Calculated properties

Calculations on the band of the C-H stretch of CH2 bonded to C and Ir (the lower in wavenumber of 2 such; one mode per cell) at the reacting site after the step ZnEt* → Zn* + Et* (earlier: ZnEt2 dissociates at its bond to Et) on pristine Ir(111) slab (1.0 nm² cell) with rev-vdW-DF2 (remark: not checked against measurements; the product may have lower forms) yield an I_IR per cell (E ⊥ surface) of 0.0 km/mol.
Calculations on the GeF₃-NHGe(OH)₃ + HF/H₃O⁺ reaction (aq, Ge–N cleavage, cluster model of oxidized Ge nitride surface) (3 further explicit waters, etchant at 1 mol/L, its parts already together, associative path) with ωB97M-V/SMD//B3LYP-D4 (remark: this method missed its lab check) yield an electronic energy of INT3 (adduct) relative to the separated reactants of -159.9 kJ mol⁻¹ and an electronic energy change from the isolated reactants to the product complex of -152.7 kJ mol⁻¹.
Calculations on the Si_{Zr}-Mg_{Zr} associate in monoclinic zirconium(IV) oxide (#14) (charge -1, spin 1/2, about C1 symmetry) with DD-PBE0 on HSE06 geometries (remark: this charge is never the stable one) yield a spin population summed over all Mg atoms of 0.00 electrons, a spin population summed over all O atoms of 1.03 electrons, a spin population summed over all Si atoms of 0.00 electrons and a spin population summed over all Zr atoms of -0.03 electrons.
With optB88-vdW on rev-vdW-DF2 geometries, we obtain for an ordered monolayer of the carboxylic acid C12H24O3 (R-COOH → RCOO* + H*, R = 11-hydroxyundecyl, H* on a surface anion) on bare GaN(10-10) (remark: this kind of calculation missed its lab check) a grafting density giving the lowest per-molecule energy (of 2.43, 3.04 and 4.06) of 3.04 molecules/nm².
Calculations on the Cuᵢ-N_{O} associate in α-aluminum(III) oxide (#167) (charge -1, spin 1/2, about C1 symmetry, nucleus: O with 4 Al at 1.85 to 2.08 Å, 2.08 Å from the atom with the most spin) with PBEsol on HSE06 geometries (remark: this charge is never the stable one; the sign means little, as η is near 1) yield a ¹⁷O C_Q of 2.10 MHz.
Calculations on Ge on Al's site next to a vacancy of Al in wurtzite AlN (P63mc) (charge 0, spin 1, about C1 symmetry, nucleus: Al with 4 N at 1.87 to 1.89 Å, 1.87 Å from the atom with the most spin, the lower in isotropic coupling's size of 2 such) with r2SCAN on HSE06 geometries yield a ²⁷Al quadrupolar coupling constant of -2.91 MHz and a net unpaired spin inside the atomic Voronoi polyhedron of -0.001 electrons.
Calculations on gaseous RuCp(allyl)(CO) (name: (allyl)(carbonyl)(cyclopentadienyl)ruthenium) with G0W0@ωB97X-D3(BJ)//ωB97X-D3(BJ) (remark: not checked against measurements) yield a binding energy of occupied level 1, counted from the highest, with levels of like energy grouped of 7.8 eV, a binding energy of occupied level 2, counted from the highest, with levels of like energy grouped of 7.9 eV, a binding energy of occupied level 3, counted from the highest, with levels of like energy grouped of 8.5 eV, a binding energy of occupied level 4, counted from the highest, with levels of like energy grouped of 8.7 eV, a binding energy of occupied level 5, counted from the highest, with levels of like energy grouped of 9.7 eV and a binding energy of occupied level 6, counted from the highest, with levels of like energy grouped of 10.3 eV.
Calculations on a Ga atom (with a share of the trapped electrons; neighbours O at 1.85, 1.86 and 1.94 Å; nearest metal Ga at 2.31 Å; 1.98 Å from the defect) at an O vacancy holding one H (charge -1; as H on metal; the missing O was bonded to 2 Ga and 1 Zn; nearest metals Ga at 1.4 Å, Ga at 2.0 Å, Zn at 2.0 Å, Ga at 3.3 Å and Ga at 3.5 Å) in amorphous ternary oxide containing gallium and zinc in a mole ratio of 1 to 1 with HSE06 on r2SCAN geometries (remark: such values missed their lab check; a learned potential made the glass; metals trap two of the electrons; includes a lasting rearrangement of the glass; the sign means little, as η is near 1) yield a ⁷¹Ga quadrupole coupling constant (C_Q) of 25.9 MHz and an asymmetry parameter of the nuclear quadrupole interaction of 0.91.
With DD-PBE0 on HSE06 geometries, we obtain for the Cuᵢ-In_{Hf} associate in m-hafnium(IV) oxide (charge -1, spin 1/2, about C1 symmetry, nucleus: O with 4 Hf at 2.12 to 2.30 Å, 2.89 Å from the atom with the most spin) (remark: this charge is never the stable one) a ¹⁷O Fermi contact term of -14.8 MHz, an anisotropic part b of the ¹⁷O hyperfine interaction (A∥ = a_iso + 2b) of -7.47 MHz, a ¹⁷O C_Q of -0.46 MHz and a net unpaired spin inside the atomic Voronoi polyhedron of 0.067 electrons.
With r2SCAN ΔSCF on r2SCAN+rVV10 geometries, we obtain for a Cl atom (bonded to Mo) of intact adsorbed MoO2Cl2 on pristine copper (100) substrate (coverage 0.99 per nm²) (remark: its lab check passed, but had no case like this; at best metastable, as a reacted form is lower; a charge-transfer final state, so the main line may lie higher) a Cl 2p3/2 binding energy (referenced to the Fermi level, calibrated to one measured line) of 198.44 eV.
With r2SCAN meta-GGA, we obtain for an added Cd atom in TiB₂ (titanium diboride) (#191) (having taken the site of one B, which it pushed off) a Cd Bader charge of -0.50 e, a μ(Cd) of 0 Bohr magnetons, a relaxation volume of 27.0 Å^3, a shortest cadmium-boron distance of 2.03 Å and a shortest cadmium-titanium distance of 2.50 Å.
Calculations on the Te_{Si}-Pt_{Si} associate in Si (elemental silicon) (charge +1, spin 1/2, about Cs symmetry, nucleus: Si with 3 Si at 2.32 to 2.36 Å and 1 Pt at 2.33 Å, 2.33 Å from the atom with the most spin) with HSE06 hybrid DFT yield a net unpaired spin inside the atomic Voronoi polyhedron of 0.203 electrons, a PAW-sphere s spin population of the atom of 0.011 electrons, a PAW-sphere p spin population of the atom of 0.074 electrons and a N_d↑ − N_d↓ in the atom's PAW sphere of 0.001 electrons.
Calculations on interstitial Na in amorphous TiB₂ (relaxed from the largest voids, mean over sites) with PBEsol on r2SCAN geometries (remark: not checked against measurements; a learned potential made the glass; an estimate, as the glass settled further at some sites; the glass settled further at some sites) yield an E_sol (ref. bulk Na) of 1.25 eV.
With optB88-vdW//rev-vdW-DF2, we obtain for atomic H adsorbed on Rh(211) precovered with 2.2 acac per nm² (1.78 nm² cell, acac: acetylacetonate) (remark: the same calculation in rev-vdW-DF2 missed its lab check on clean surfaces) a ΔE_f (vs. H₂(g)) of -0.36 eV.
With RPBE on rescaled rev-vdW-DF2 geometries, we obtain for Nb in place of one Si atom 3.1 Å below the Si-terminated PtSi(011) surface (axes b < a < c, Nb relaxes off the site) (remark: the same calculation in rev-vdW-DF2 missed its lab check on pure metals) a ΔE_sub (Nb from Nb(s), Si to Si(s)) of 1.33 eV and a segregation energy relative to the equivalent site 5.1 Å below the surface (negative if this site is favored) of -0.47 eV.
Calculations on interstitial oxygen in amorphous indium zinc oxide (In:Zn = 1:1) (at a site where it rests at charge 0 as a peroxide ion, with O bonded to In at 2.19 Å, In at 2.23 Å, In at 2.30 Å, and O bonded to Zn at 1.99 Å, In at 2.27 Å, Fermi level at the conduction band minimum, against ½O2) with HSE06 (relaxed in HSE06) (remark: a learned potential made the glass; not checked against measurements, and a related check on crystals missed; one site in one model; includes a lasting rearrangement of the glass) yield a formation energy at charge -2 of -0.58 eV.
Calculations on a surface Ga atom (bonded to 3 O, and to O of the adsorbate; 0.4 Å below the adsorbate-free surface's top heavy atom) beside intact adsorbed acetic acid on bare β-Ga2O3(010) (coverage 0.73 per nm²) with HSE06 ΔSCF on r2SCAN+rVV10 geometries (remark: its lab check passed, but had no case like this; the surface is metastable, as it has a lower form; its calibration, in a metal, may not carry over; at best metastable, as a reacted form is lower; a bond of the surface opens) yield a BE(Ga 2p3/2) relative to E_vac of the surface prior to adsorption (single-line experimental calibration) of 1123.45 eV.
With PBEsol on rescaled r2SCAN geometries, we obtain for interstitial H paired with Al substituting for Mo in Mo (molybdenum) (#229) (108-site supercell, 4.76 Å apart, sharing 1 host neighbour, H beside 4 Mo) (remark: not checked against measurements) a binding energy of the complex (positive if association is favoured) of 0.036 eV.
With HSE06-D3(BJ)//r2SCAN+rVV10, we obtain for the reaction CH3* + H* → CH4(g) (recombinative desorption) at two neighbouring rebonded atoms at a step's foot (Ge-CH3 and Ge-H) on otherwise clean Si(001)-(2×1) with rebonded SB step edges (4.73 nm² cell) (remark: not checked against measurements; a structure isn't fully relaxed; the steps were kept buckled, though a level form with spins is lower in some methods) a reaction energy to the adsorbed products, before desorption of 1.08 eV.
With r2SCAN meta-GGA, we obtain for (Sr, Ti) co-doped layered hexagonal AlN with 8.33% Sr and 8.33% Ti on the cation sites, layers held flat (stress-free, one quasi-random Al40Sr4Ti4N48 cell) (remark: not checked against measurements) a cell parameter a of 3.384 Å and a lattice parameter c of 4.310 Å.
With r2SCAN+rVV10, we obtain for one N2 molecule in La₂Si₂O₇ in the amorphous state (at one cell's lowest site, centred 2.74 Å from the nearest atom of the undisturbed glass, closest contact N to O 2.70 Å, at rest) (remark: a learned potential made the glass) a QTAIM charge of the molecule of -0.06 e, a bond length r of the molecule of 1.114 Å, a maximum host-atom displacement of 0.37 Å and a glass strain energy of 0.07 eV.
With r2SCAN on r2SCAN+rVV10 geometries, we obtain for reacted AlEt3 (split into C2H5Al (on Pd) and 2 × C2H5 (on Pd)) on pristine palladium (111) substrate (coverage 0.95 per nm²) (remark: other products may be lower) a work function after adsorption of 4.40 eV.
With optB88-vdW on rev-vdW-DF2 geometries, we obtain for an ordered monolayer of the alkene C10H20 (Ge-H* + R-CH=CH2 → Ge-CH2CH2R*, R = octyl) on H-passivated Ge(111) surface with one H per top-layer Ge (remark: not checked against measurements; a small difference, which magnifies errors) a grafting energy per additional molecule between grafting densities of 3.61 and 4.81 nm⁻² (negative = favourable) of -2.4 eV.
With r2SCAN ΔSCF on r2SCAN+rVV10 geometries, we obtain for a surface O atom (bonded to H and Si, and to Sn of the adsorbate; donating an H bond to O; level with the adsorbate-free surface's top heavy atom) beside intact adsorbed SnCl2 on α-cristobalite SiO₂(101) with 4.9 Q³ silanols/nm² (coverage 0.61 per nm²) (remark: its lab check passed, but had no case like this) a BE(O 1s) relative to E_vac of the surface prior to adsorption (single-line experimental calibration) of 539.25 eV, a ΔE_B(O 1s) relative to the substrate line of 1.27 eV, an initial-state term of ΔE_B(O 1s) relative to the substrate line of 1.32 eV and an O 1s core-level shift from the substrate line (final-state part only) of -0.05 eV.
Calculations on gaseous Mo(CO)4(py) (name: tetracarbonyl(pyridine)molybdenum) with ωB97X-D3(BJ) yield a largest ∠C–Mo–N of 170 degrees.
Calculations on an O atom (bonded to 3 In and 1 Zn at 2.11 to 2.20 Å) in amorphous In-Ga-Zn oxide (In:Ga:Zn = 2:1:1) (defect-free, quenched sample 8) with r2SCAN meta-GGA (remark: such values missed their lab check; a learned potential made the glass) yield a ¹⁷O C_Q of -0.96 MHz and an asymmetry parameter of the nuclear quadrupole interaction of 0.80.
Calculations on Gd on Al's site in Al4Sb3As (P-43m) (an ordered alloy) with DD-RSH-CAM yield a distance between Gd and its nearest neighbor As in the 0 charge state of 2.79 Å and a Δr(Gd) from the lattice site, q = 0 of 0.23 Å.
With PBEsol on HSE06 geometries, we obtain for the point defect B_{N} in BN (boron nitride) (#216) (charge +3, spin 1/2, about C1 symmetry, nucleus: B with 4 N at 1.54 to 1.55 Å, 3.53 Å from the atom with the most spin) (remark: this charge is never the stable one) an isotropic component of the boron-11 hyperfine interaction of 14.9 MHz, a b(¹¹B) (A∥ = a + 2b) of 4.02 MHz, a C_Q(¹¹B) of 0.61 MHz and a net unpaired spin inside the atomic Voronoi polyhedron of 0.030 electrons.
With r2SCAN meta-GGA, we obtain for O vacancy with added H near the amorphous HfO₂/amorphous Al₂O₃ interface (1.9 Å into the amorphous HfO2 from interface 1) (remark: one site in one model; shallow levels aren't counted; the passivant doesn't stay bonded at the defect; a nearby site is lower; a lower state of another sort isn't counted; includes a wider rearrangement of the stack) a stable charge state at the a-HfO₂ VBM of 3 e and a defect charge state with the Fermi level at the conduction band edge of amorphous HfO₂ of -1 e.
Calculations on an added S atom (bonded to 3 Ga at 2.27 to 2.28 Å; 0.5 Å into the Al0.25Ga0.75N from the interface at the N face (000-1) of Al0.25Ga0.75N) at an N dangling bond (backed by three Ga) with S in place of the N (charge 0; 0.5 Å into the Al0.25Ga0.75N from the interface at the N face (000-1) of Al0.25Ga0.75N) in a stack of (0001) Al₀.₂₅Ga₀.₇₅N capped with Al₂O₃ with PBEsol ΔSCF on HSE06 geometries (remark: atoms' shifts narrowly missed their lab check; one small model of the interface; the glass has partly ordered) yield a sulfur 2p3/2 core-electron binding energy (ref. Al₀.₂₅Ga₀.₇₅N VBM, single-line experimental calibration) of 160.88 eV.
With r2SCAN molecular dynamics, we obtain for the recoil ejection of Ge from the surface of fluorinated rutile GeO2(110), with 5.6 terminal F and 5.6 bridging F per nm² (kick along the outward normal to the Ge atom, which has 4 Ge-O and 2 Ge-F bonds to the surface and lies 1.96 Å below the highest atom, 1.07 nm² cell at 0 K, one trajectory after a recoil of 17.16 eV) a rise in potential energy 8.17 fs into the simulation of 2.88 eV, a rise in potential energy 18.05 fs into the simulation of 4.85 eV, a rise in potential energy 30.18 fs into the simulation of 7.12 eV, a rise in potential energy 42.24 fs into the simulation of 9.74 eV, a rise in potential energy 58.76 fs into the simulation of 11.85 eV and a rise in potential energy 76.75 fs into the simulation of 11.86 eV.
With r2SCAN meta-GGA, we obtain for an O atom (bonded to 1 In, 2 Ga and 1 Zn; 2.84 Å from the defect) at interstitial H (charge -1; as H on metal; nearest metals Ga at 1.7 Å, In at 1.8 Å, Zn at 3.0 Å, In at 3.0 Å and Zn at 3.1 Å) in amorphous In-Ga-Zn oxide (In:Ga:Zn = 2:1:2) (remark: not checked against measurements; a learned potential made the glass; usually not the lowest form at this charge; includes a lasting rearrangement of the glass; without the cell's charged background, about 0.2 eV higher per unit of positive charge; with the core hole its sign may differ) an O 1s binding energy shift without final-state effects, relative to the O average in the defect-free film of 0.70 eV and an initial-state O 1s core-level binding energy shift relative to the same atom in the defect-free structure of -0.14 eV.